Relaxed structures from a DFT study of Cu on Ge's site at the Lomer edge dislocation in Ge (Fd-3m)

They can include metastable forms and reference structures, such as a clean host or a free molecule. Learned potentials proposed many of the starting structures, and made any amorphous part.

The defect in the dipole's cell (CuGe559, charge +1), relaxed in r2SCAN:
560
Lattice="19.962 -20.1924 -2.0262 19.9653 20.1924 1.9898 0 0 16.0607" pbc="T T T"
Ge 30.609 -4.713 -0.23
Ge 26.425 -4.944 -0.053
Ge 34.795 -4.945 -0.057
Ge 20.054 -18.038 -0.023
Ge 22.154 -16.594 -0.027
Ge 18.171 -16.549 -0.022
Ge 20.505 -12.27 -0.025
Ge 24.509 -12.271 -0.026
Ge 16.601 -12.214 -0.022
Ge 12.664 -12.092 -0.016
Ge 10.645 -10.77 -0.011
Ge 14.672 -10.769 -0.018
Ge 18.573 -10.793 -0.023
Ge 22.51 -10.816 -0.027
Ge 26.572 -10.843 -0.028
Ge 8.645 -6.778 -0.007
Ge 12.642 -6.777 -0.013
Ge 16.522 -6.608 -0.019
Ge 20.405 -6.484 -0.026
Ge 24.449 -6.435 -0.031
Ge 28.601 -6.285 -0.029
Ge 32.619 -6.284 -0.029
Ge 10.643 -5.48 -0.01
Ge 6.777 -5.268 -0.007
Ge 14.511 -5.267 -0.013
Ge 18.365 -5.053 -0.02
Ge 22.35 -5.026 -0.027
Ge 9.398 -1.313 -0.011
Ge 11.89 -1.314 -0.007
Ge 5.641 -0.821 -0.004
Ge 15.645 -0.822 -0.015
Ge 1.611 -0.743 -0.001
Ge 19.68 -0.744 -0.02
Ge 23.73 -0.689 -0.029
Ge 37.492 -0.683 -0.04
Ge 30.614 -3.27 1.895
Ge 28.264 -1.958 1.946
Ge 32.959 -1.958 1.944
Ge 19.674 -19.446 1.983
Ge 22.343 -15.16 1.982
Ge 18.37 -15.134 1.986
Ge 20.403 -13.697 1.983
Ge 24.428 -13.737 1.981
Ge 16.525 -13.586 1.986
Ge 10.644 -9.433 1.997
Ge 14.669 -9.428 1.989
Ge 18.573 -9.396 1.984
Ge 22.515 -9.361 1.98
Ge 26.58 -9.342 1.982
Ge 30.611 -9.327 1.978
Ge 8.627 -8.109 2
Ge 12.663 -8.108 1.995
Ge 16.6 -7.981 1.99
Ge 20.503 -7.913 1.983
Ge 24.515 -7.909 1.975
Ge 28.583 -7.82 1.964
Ge 10.643 -4.178 1.998
Ge 6.871 -3.906 2.002
Ge 14.417 -3.906 1.993
Ge 18.17 -3.636 1.985
Ge 22.164 -3.591 1.978
Ge 26.293 -3.49 1.963
Ge 34.93 -3.49 1.962
Ge 8.871 -2.602 1.996
Ge 12.415 -2.603 2.001
Ge 5.19 -2.218 2.002
Ge 16.098 -2.217 1.994
Ge 20.058 -2.151 1.99
Ge 24.092 -2.108 1.979
Ge 37.13 -2.105 1.964
Ge 8.279 1.973 2
Ge 13.011 1.972 1.997
Ge 4.113 2.112 2.002
Ge 17.178 2.11 1.994
Ge 21.202 2.15 1.989
Ge 25.147 2.214 1.982
Ge 36.075 2.218 1.969
Ge 28.839 2.59 1.963
Ge 32.384 2.588 1.965
Ge 10.644 3.245 1.998
Ge 6.307 3.498 1.999
Ge 14.983 3.496 1.998
Ge 19.101 3.596 1.997
Ge 23.085 3.64 1.997
Ge 26.838 3.896 1.985
Ge 34.383 3.898 1.97
Ge 30.611 4.166 1.973
Ge 8.625 7.834 1.999
Ge 12.668 7.833 1.998
Ge 16.746 7.919 1.997
Ge 20.752 7.919 1.995
Ge 24.654 7.976 1.989
Ge 28.592 8.098 1.982
Ge 10.646 9.346 1.993
Ge 14.682 9.348 1.996
Ge 18.745 9.373 1.996
Ge 22.683 9.397 1.992
Ge 26.584 9.42 1.987
Ge 24.733 13.582 1.989
Ge 20.851 13.707 1.994
Ge 16.809 13.755 1.994
Ge 22.891 15.136 1.989
Ge 18.906 15.165 1.99
Ge 20.049 -18.042 3.994
Ge 18.166 -16.553 3.99
Ge 22.149 -16.595 3.988
Ge 20.505 -12.268 3.99
Ge 24.508 -12.273 3.991
Ge 16.601 -12.214 3.994
Ge 12.663 -12.093 4
Ge 10.646 -10.77 4.005
Ge 14.671 -10.77 3.998
Ge 18.573 -10.793 3.993
Ge 22.511 -10.814 3.988
Ge 26.572 -10.845 3.989
Ge 8.645 -6.778 4.008
Ge 12.642 -6.776 4.002
Ge 16.523 -6.608 3.996
Ge 20.406 -6.484 3.989
Ge 24.443 -6.444 3.985
Ge 28.57 -6.307 3.978
Ge 32.652 -6.308 3.976
Ge 10.643 -5.479 4.005
Ge 6.777 -5.268 4.008
Ge 14.512 -5.267 4.003
Ge 18.366 -5.053 3.995
Ge 22.351 -5.025 3.989
Ge 26.416 -4.947 3.98
Ge 34.805 -4.947 3.975
Ge 30.61 -4.765 3.955
Ge 9.397 -1.313 4.004
Ge 11.89 -1.314 4.008
Ge 5.639 -0.822 4.011
Ge 15.648 -0.822 4
Ge 1.606 -0.745 4.013
Ge 19.684 -0.746 3.996
Ge 23.734 -0.696 3.988
Ge 37.488 -0.693 3.976
Ge 27.84 -0.565 3.971
Ge 33.384 -0.564 3.972
Ge 7.865 0.556 4.007
Ge 13.422 0.556 4.005
Ge 3.759 0.694 4.009
Ge 17.53 0.693 4.002
Ge 21.581 0.744 3.999
Ge 25.617 0.823 3.99
Ge 35.606 0.826 3.975
Ge 29.364 1.312 3.981
Ge 31.858 1.312 3.982
Ge 10.645 4.78 4.006
Ge 6.441 4.96 4.008
Ge 14.85 4.958 4.005
Ge 18.912 5.03 4.004
Ge 22.886 5.054 4.001
Ge 26.741 5.259 3.99
Ge 34.481 5.261 3.977
Ge 30.613 5.468 3.982
Ge 8.595 6.314 4.006
Ge 12.694 6.313 4.004
Ge 16.824 6.452 4.005
Ge 20.852 6.492 4.004
Ge 24.731 6.604 3.998
Ge 28.613 6.767 3.99
Ge 32.61 6.769 3.981
Ge 14.677 10.849 4.006
Ge 18.742 10.828 4.003
Ge 22.683 10.795 4
Ge 26.586 10.762 3.995
Ge 24.657 12.21 3.995
Ge 16.742 12.281 3.997
Ge 20.753 12.276 4
Ge 12.674 12.372 3.988
Ge 19.092 16.601 3.999
Ge 23.084 16.555 3.999
Ge 21.198 18.04 3.993
Ge 19.673 -19.447 6.001
Ge 22.34 -15.163 5.998
Ge 18.37 -15.134 5.998
Ge 20.402 -13.696 5.995
Ge 24.425 -13.741 5.996
Ge 16.524 -13.586 6.001
Ge 10.645 -9.433 6.012
Ge 14.669 -9.428 6.004
Ge 18.574 -9.395 6
Ge 22.515 -9.362 5.996
Ge 26.58 -9.339 5.995
Ge 30.61 -9.33 5.994
Ge 8.627 -8.109 6.015
Ge 12.662 -8.107 6.01
Ge 16.6 -7.98 6.005
Ge 20.503 -7.913 6
Ge 24.514 -7.909 5.997
Ge 28.588 -7.816 5.996
Ge 10.643 -4.178 6.013
Ge 6.871 -3.906 6.017
Ge 14.418 -3.906 6.009
Ge 18.171 -3.636 6.001
Ge 22.165 -3.593 5.998
Ge 26.286 -3.494 5.995
Ge 34.938 -3.495 5.994
Ge 30.613 -3.251 5.995
Ge 8.871 -2.601 6.012
Ge 12.415 -2.603 6.016
Ge 5.189 -2.218 6.017
Ge 16.099 -2.217 6.01
Ge 20.059 -2.151 6.006
Ge 24.089 -2.106 6.002
Ge 37.132 -2.106 5.986
Ge 28.256 -1.964 5.995
Ge 32.967 -1.964 5.993
Ge 8.277 1.972 6.015
Ge 13.011 1.971 6.012
Ge 4.11 2.111 6.018
Ge 17.18 2.11 6.009
Ge 21.205 2.148 6.005
Ge 25.157 2.21 6
Ge 36.064 2.214 5.988
Ge 28.839 2.597 5.992
Ge 32.383 2.595 5.995
Ge 10.643 3.243 6.013
Ge 6.304 3.497 6.014
Ge 14.983 3.495 6.013
Ge 19.103 3.594 6.012
Ge 23.09 3.636 6.009
Ge 26.839 3.901 6.002
Ge 34.382 3.903 5.986
Ge 30.611 4.174 5.994
Ge 8.624 7.832 6.014
Ge 12.669 7.831 6.013
Ge 16.747 7.918 6.014
Ge 20.752 7.921 6.01
Ge 24.655 7.976 6.005
Ge 28.594 8.097 5.998
Ge 10.646 9.342 6.01
Ge 14.682 9.346 6.011
Ge 18.744 9.374 6.01
Ge 22.683 9.398 6.007
Ge 26.586 9.419 6.002
Ge 24.732 13.583 6.004
Ge 16.815 13.746 6.009
Ge 20.85 13.706 6.009
Ge 22.889 15.137 6.004
Ge 18.906 15.166 6.005
Ge 20.051 -18.042 8.011
Ge 22.15 -16.596 8.004
Ge 18.17 -16.548 8.003
Ge 20.504 -12.27 8.005
Ge 24.507 -12.272 8.001
Ge 16.601 -12.214 8.01
Ge 12.664 -12.092 8.016
Ge 10.645 -10.77 8.02
Ge 14.671 -10.769 8.012
Ge 18.572 -10.793 8.008
Ge 22.51 -10.815 8.005
Ge 26.572 -10.845 8.003
Ge 8.645 -6.778 8.023
Ge 12.642 -6.776 8.017
Ge 16.523 -6.608 8.011
Ge 20.406 -6.484 8.006
Ge 24.444 -6.444 8.006
Ge 28.57 -6.307 8.013
Ge 32.652 -6.308 8.011
Ge 10.643 -5.479 8.021
Ge 6.777 -5.268 8.024
Ge 14.512 -5.267 8.018
Ge 18.366 -5.053 8.011
Ge 22.351 -5.025 8.01
Ge 26.416 -4.946 8.013
Ge 34.804 -4.948 8.009
Ge 30.611 -4.765 8.035
Ge 9.397 -1.313 8.02
Ge 11.889 -1.314 8.023
Ge 5.638 -0.822 8.026
Ge 15.647 -0.822 8.016
Ge 1.606 -0.746 8.03
Ge 19.684 -0.746 8.013
Ge 23.734 -0.695 8.012
Ge 37.488 -0.695 8
Ge 27.84 -0.565 8.016
Ge 33.384 -0.564 8.017
Ge 7.865 0.556 8.023
Ge 13.422 0.556 8.02
Ge 3.758 0.693 8.024
Ge 17.53 0.693 8.018
Ge 21.581 0.745 8.016
Ge 25.618 0.823 8.013
Ge 35.607 0.825 7.998
Ge 29.364 1.312 8.004
Ge 31.858 1.312 8.006
Ge 10.645 4.779 8.021
Ge 6.44 4.959 8.022
Ge 14.851 4.957 8.02
Ge 18.913 5.028 8.018
Ge 22.886 5.054 8.013
Ge 26.741 5.259 8.01
Ge 34.48 5.261 7.998
Ge 30.612 5.468 8.005
Ge 8.595 6.312 8.021
Ge 12.695 6.311 8.02
Ge 16.826 6.45 8.019
Ge 20.853 6.491 8.016
Ge 24.732 6.604 8.013
Ge 28.612 6.767 8.007
Ge 32.61 6.769 7.998
Ge 18.743 10.826 8.019
Ge 22.683 10.795 8.016
Ge 26.586 10.761 8.01
Ge 14.678 10.851 8.02
Ge 24.656 12.21 8.01
Ge 16.743 12.281 8.018
Ge 20.752 12.277 8.016
Ge 12.669 12.375 8.019
Ge 19.093 16.598 8.017
Ge 23.083 16.554 8.014
Ge 21.198 18.041 8.009
Ge 19.675 -19.449 10.016
Ge 22.343 -15.16 10.012
Ge 18.371 -15.135 10.014
Ge 20.403 -13.697 10.012
Ge 24.428 -13.737 10.01
Ge 16.524 -13.587 10.017
Ge 10.645 -9.433 10.027
Ge 14.669 -9.427 10.019
Ge 18.573 -9.396 10.015
Ge 22.515 -9.361 10.012
Ge 26.58 -9.342 10.009
Ge 30.61 -9.327 10.011
Ge 8.626 -8.109 10.03
Ge 12.662 -8.108 10.025
Ge 16.599 -7.98 10.02
Ge 20.502 -7.913 10.016
Ge 24.514 -7.91 10.017
Ge 28.582 -7.821 10.026
Ge 10.643 -4.178 10.028
Ge 6.871 -3.906 10.033
Ge 14.417 -3.905 10.024
Ge 18.17 -3.635 10.017
Ge 22.166 -3.59 10.016
Ge 26.294 -3.49 10.026
Ge 34.931 -3.492 10.026
Ge 8.872 -2.601 10.027
Ge 12.415 -2.603 10.031
Ge 5.19 -2.218 10.033
Ge 16.098 -2.217 10.025
Ge 20.058 -2.151 10.023
Ge 24.092 -2.106 10.025
Ge 37.129 -2.107 10.009
Ge 28.264 -1.957 10.044
Ge 32.96 -1.958 10.042
Ge 8.277 1.972 10.031
Ge 13.01 1.971 10.027
Ge 4.111 2.111 10.033
Ge 17.178 2.11 10.024
Ge 21.202 2.15 10.022
Ge 25.148 2.215 10.019
Ge 36.076 2.218 10.006
Ge 28.84 2.589 10.021
Ge 32.384 2.588 10.024
Ge 10.643 3.243 10.029
Ge 6.305 3.497 10.029
Ge 14.982 3.495 10.028
Ge 19.101 3.595 10.026
Ge 23.086 3.64 10.021
Ge 26.839 3.896 10.019
Ge 34.383 3.897 10.003
Ge 30.612 4.167 10.014
Ge 8.624 7.832 10.028
Ge 12.669 7.83 10.027
Ge 16.747 7.917 10.025
Ge 20.752 7.919 10.025
Ge 24.654 7.975 10.021
Ge 28.593 8.098 10.014
Ge 10.646 9.342 10.031
Ge 14.682 9.346 10.027
Ge 18.745 9.373 10.026
Ge 22.682 9.397 10.022
Ge 26.584 9.42 10.017
Ge 24.732 13.582 10.019
Ge 16.816 13.746 10.03
Ge 20.851 13.705 10.026
Ge 22.889 15.137 10.02
Ge 18.906 15.166 10.026
Ge 30.613 -3.269 10.095
Ge 20.054 -18.039 12.024
Ge 18.169 -16.551 12.02
Ge 22.154 -16.594 12.018
Ge 20.505 -12.27 12.021
Ge 24.509 -12.271 12.018
Ge 16.602 -12.214 12.025
Ge 12.664 -12.092 12.03
Ge 10.645 -10.77 12.035
Ge 14.672 -10.769 12.027
Ge 18.573 -10.793 12.023
Ge 22.51 -10.816 12.02
Ge 26.572 -10.843 12.019
Ge 8.645 -6.778 12.038
Ge 12.641 -6.776 12.032
Ge 16.522 -6.608 12.026
Ge 20.405 -6.483 12.021
Ge 24.449 -6.435 12.021
Ge 28.601 -6.285 12.017
Ge 32.62 -6.284 12.019
Ge 10.642 -5.479 12.036
Ge 6.777 -5.268 12.039
Ge 14.511 -5.267 12.033
Ge 18.364 -5.053 12.027
Ge 22.35 -5.026 12.025
Ge 26.425 -4.944 12.045
Ge 34.794 -4.945 12.042
Ge 9.397 -1.313 12.035
Ge 11.889 -1.314 12.038
Ge 5.641 -0.822 12.042
Ge 15.645 -0.821 12.031
Ge 1.61 -0.744 12.046
Ge 19.68 -0.744 12.027
Ge 23.731 -0.685 12.028
Ge 37.491 -0.689 12.019
Ge 7.866 0.556 12.038
Ge 13.42 0.556 12.035
Ge 3.761 0.694 12.04
Ge 17.527 0.693 12.033
Ge 21.577 0.744 12.03
Ge 25.619 0.828 12.021
Ge 35.607 0.828 12.005
Ge 29.36 1.281 12.021
Ge 31.862 1.281 12.022
Ge 10.645 4.78 12.036
Ge 6.441 4.96 12.037
Ge 14.85 4.958 12.035
Ge 18.911 5.03 12.033
Ge 22.885 5.052 12.03
Ge 26.741 5.257 12.026
Ge 34.482 5.259 12.013
Ge 30.612 5.471 12.018
Ge 8.595 6.314 12.037
Ge 12.694 6.313 12.036
Ge 16.824 6.452 12.034
Ge 20.852 6.49 12.033
Ge 24.731 6.602 12.029
Ge 28.611 6.767 12.022
Ge 32.612 6.769 12.013
Ge 14.677 10.849 12.033
Ge 18.742 10.827 12.035
Ge 22.683 10.794 12.031
Ge 26.586 10.761 12.025
Ge 24.656 12.21 12.026
Ge 16.741 12.281 12.039
Ge 20.752 12.276 12.032
Ge 19.094 16.601 12.037
Ge 23.085 16.555 12.03
Ge 21.198 18.041 12.026
Ge 27.808 -0.584 12.081
Ge 33.414 -0.584 12.083
Ge 12.673 12.372 12.052
Ge 30.608 -4.714 12.219
Ge 19.679 -19.446 14.03
Ge 22.344 -15.16 14.027
Ge 18.371 -15.135 14.029
Ge 20.403 -13.698 14.028
Ge 24.429 -13.737 14.026
Ge 16.525 -13.587 14.031
Ge 10.644 -9.432 14.042
Ge 14.669 -9.428 14.035
Ge 18.573 -9.396 14.03
Ge 22.515 -9.361 14.026
Ge 26.582 -9.339 14.026
Ge 30.61 -9.317 14.025
Ge 8.626 -8.109 14.046
Ge 12.662 -8.108 14.041
Ge 16.6 -7.98 14.035
Ge 20.502 -7.913 14.03
Ge 24.514 -7.91 14.026
Ge 28.578 -7.81 14.025
Ge 10.644 -4.178 14.044
Ge 6.873 -3.906 14.048
Ge 14.416 -3.906 14.039
Ge 18.167 -3.635 14.031
Ge 22.158 -3.585 14.027
Ge 26.313 -3.43 14.024
Ge 34.91 -3.43 14.026
Cu 30.61 -3.139 14.025
Ge 8.873 -2.602 14.043
Ge 12.415 -2.603 14.046
Ge 5.193 -2.218 14.048
Ge 16.096 -2.217 14.04
Ge 20.053 -2.151 14.036
Ge 24.088 -2.113 14.031
Ge 37.133 -2.114 14.019
Ge 28.388 -2.042 14.025
Ge 32.831 -2.042 14.023
Ge 8.279 1.973 14.046
Ge 13.01 1.972 14.042
Ge 4.113 2.112 14.048
Ge 17.177 2.111 14.039
Ge 21.201 2.151 14.036
Ge 25.147 2.211 14.032
Ge 36.076 2.214 14.016
Ge 28.845 2.588 14.023
Ge 32.379 2.588 14.025
Ge 10.643 3.245 14.044
Ge 6.307 3.498 14.045
Ge 14.982 3.496 14.043
Ge 19.1 3.595 14.042
Ge 23.087 3.638 14.04
Ge 26.841 3.891 14.032
Ge 34.381 3.893 14.017
Ge 30.612 4.17 14.024
Ge 8.625 7.834 14.044
Ge 12.668 7.833 14.043
Ge 16.746 7.919 14.041
Ge 20.752 7.919 14.04
Ge 24.654 7.975 14.035
Ge 28.593 8.098 14.029
Ge 10.646 9.346 14.048
Ge 14.682 9.348 14.043
Ge 18.744 9.373 14.042
Ge 22.682 9.397 14.038
Ge 26.584 9.42 14.032
Ge 24.733 13.582 14.034
Ge 20.851 13.706 14.041
Ge 16.81 13.754 14.046
Ge 22.89 15.137 14.036
Ge 18.906 15.166 14.043
Ge 27.81 -0.585 15.967
Ge 33.415 -0.584 15.967
Ge 17.527 0.693 16.048
Ge 21.579 0.744 16.045
Ge 25.618 0.825 16.044
Ge 35.604 0.83 16.027
Ge 29.361 1.28 16.026
Ge 31.863 1.281 16.026
Ge 18.91 5.03 16.048
Ge 22.885 5.053 16.045
Ge 26.74 5.257 16.036
Ge 34.481 5.259 16.024
Ge 30.612 5.471 16.03
Ge 20.852 6.491 16.049
Ge 24.731 6.602 16.043
Ge 28.611 6.767 16.036
Ge 32.612 6.769 16.027
Ge 18.742 10.827 16.049
Ge 22.683 10.794 16.046
Ge 26.585 10.761 16.04
Ge 24.656 12.21 16.041
Ge 16.743 12.28 16.049
Ge 20.753 12.276 16.047
Ge 19.1 16.606 16.049
Ge 23.089 16.555 16.045
Ge 21.205 18.04 16.041
Ge 7.867 0.557 16.053
Ge 13.421 0.556 16.05
Ge 3.763 0.694 16.055
Ge 10.645 4.781 16.051
Ge 6.442 4.961 16.053
Ge 14.849 4.959 16.05
Ge 8.595 6.315 16.052
Ge 12.695 6.314 16.051
Ge 16.823 6.452 16.05
Ge 14.676 10.851 16.05
Ge 12.679 12.382 16.051
